Simulation summary

DFT-r2SCAN gives La2Sc2N2O3 (space group Cm) an excess enthalpy over a mechanical mixture of C2/m La₄N₂O₃ and C2/m Sc₄N₂O₃ of 116.1 meV/atom.